Q: What does DFT (r2SCAN) give for Ir4Si5 (space group P-4c2)?
A: The electrons per atom (filled shells, Ir 5d) is 8.1, the band centre from the valence band top (filled shells, Ir 5d) is -4.09 eV, the electrons per atom (filled shells, Si 3p) is 2.6 and the band centre from the valence band top (filled shells, Si 3p) is -4.75 eV.